DFT results

HSE run on monoclinic Ba-Pt-Ga compound Ba3Pt7Ga2 (C2/m, monoclinic) finished: average DOS within approximately ±0.4 eV of the Fermi level = 0.303 states/eV per atom
GGA-PBEsol run on Ti2HfMoC4 (C2/m) finished: enthalpy of formation = -0.73 eV/atom
GGA-PBEsol run on Mg3Nb6O11 (P-3m1), Er substituting for Mg (4-fold site), 1 in 6 finished: cell length a = 6.054 Å, unit cell dimension c = 7.518 Å, average of the 4 shortest interatomic distances from the doping site = 2.120 Å, lattice volume change on a per-atom basis = 1.886 %
HISS run on monoclinic MgSiPAs (010) (Cc, monoclinic), t_film = 4.1 Å finished: conduction band minimum below the vacuum level = 4.02 eV
GGA-PBEsol run on Mg-Rh compound MgRh2, (10-10)-oriented slab, thickness ≈ 13 Å, Al substituted for the outermost Mg finished: calculated band gap Eg = 0.00 eV
optB88-vdW run on PtPdAgGa (P4mm) finished: average DOS within approximately ±0.4 eV of the Fermi level = 0.264 states/eV per atom
SevenNet-l3i5 (machine-learned potential) run on Cu4Al2InGaO8 (C2/m) finished: B0 = 156 GPa
HSE run on orthorhombic gallium aluminum nitride (Ga3AlN4) (Fmm2, orthorhombic), Sn at the Al position (Sn_Al), 1 out of 4 finished: calculated largest gap near EF = 2.847 eV, calculated E_gap (HOMO-LUMO) = 0.000 eV [experiment: Al0.25Ga0.75N (alloy, amorphous): optical gap 4.1 eV (film, from transmission cutoff near 300 nm, UV-visible transmission)]
GGA-PBEsol run on Li6VSbO8 (P2) finished: energy relative to the composition-weighted average of Li3VO4 and Li3SbO4 in their P2/c forms = 7.684 meV/atom
r²SCAN run on hexagonal SnMn3 (P6_3/mmc, hexagonal), Si at the Sn position (Si_Sn), 1 out of 6 finished: average DOS within approximately ±0.4 eV of the Fermi level = 0.730 states/eV per atom, spin polarization near the Fermi level = -44.57 %, net spin magnetic moment per cell = 66.14 μB, largest local spin magnetic moment μ_spin = 3.801 μB
HSE run on tetragonal Pt-Al compound Pt8Al (100) (I4/mmm, tetragonal), t_film = 8.3 Å finished: average DOS within approximately ±0.2 eV of the Fermi level = 0.717 states/eV per atom
GGA-PBEsol run on monoclinic ZnMgSr4SbAs3 (Cm, monoclinic) finished: enthalpy of formation = -0.97 eV/atom